Q: What does r2SCAN+rVV10 give for O2 adsorbed on amorphous SiO2 with 4.1 OH per nm² (coverage 0.69 per nm², intact) (remark: one small patch, and a learned potential made the glass; the surface is metastable, as it has a lower form)?
A: The closest nonbonded O···O contact between adsorbate and surface is 2.95 Å and the maximum change in O–O bond length upon adsorption is 0.001 Å.